First-principles data

With r²SCAN, we obtain for Zn2Mo3O8 (space group P63mc) an average total dielectric constant (electronic + ionic) of 13.4, a mean energy ⟨ħω⟩ of the polar phonon modes of 64 meV and a mean phonon frequency of 48 meV. With r²SCAN, we obtain for tetragonal CuAuSn (space group #139) a percent change in lattice parameter a per 1% change in volume of 0.42 and a percent change in lattice parameter c per 1% change in volume of 0.16.